Simulation summary

HfB2 on AlAs(110); r²SCAN; interfacial energy per unit area (γ_int) 2.02 J/m^2
rhombohedral CuInO₂(112̄0) on top of hexagonal MoSe₂(0001); r²SCAN+rVV10; work of separation 0.576 J/m^2; shortest film–substrate distance 2.79 Å; interface dipole 0.0113 eV
junction between Ge and SiGe (Ge fraction 0.34375), coherently strained to (110)-oriented Ge; HSE06 + spin-orbit coupling; conduction band lineup (Si₀.₆₅₆₂₅Ge₀.₃₄₃₇₅ measured from Ge) -0.245 eV; valence band lineup (Ge measured from Si₀.₆₅₆₂₅Ge₀.₃₄₃₇₅) 0.390 eV; calculated Eg(Ge) 0.716 eV; calculated Eg(Si₀.₆₅₆₂₅Ge₀.₃₄₃₇₅) 0.861 eV
trigonal MgI₂(0001) on top of orthorhombic perovskite LaCrO₃(110); r²SCAN+rVV10; work of separation 0.249 J/m^2; shortest film–substrate distance 3.37 Å; interface dipole -0.0705 eV
tetragonal CdSnAs₂(110)/tetragonal AlInAs₂(100) [zincblende (110)] stack; r²SCAN+rVV10 with HSE06 band edges; valence band lineup (CdSnAs₂ measured from AlInAs₂) 0.271 eV; conduction band lineup (CdSnAs₂ measured from AlInAs₂) -0.935 eV
MoS₂/PtTe₂ bilayer; HSE06 with r²SCAN's spin-orbit shift; calculated Eg(PtTe₂) 0.646 eV; calculated Eg(MoS₂) 2.07 eV
D88 Ti₅Si₃(101̄0) on top of tetragonal BaO₂(001); r²SCAN+rVV10; shortest film–substrate distance 1.86 Å; interface dipole 0.564 eV
hexagonal Mg(101̄0) on top of orthorhombic AlGaN₂(010) [wurtzite (10-10)]; r²SCAN+rVV10 (remark: this method failed a lab check: work of separation); work of separation 2.25 J/m^2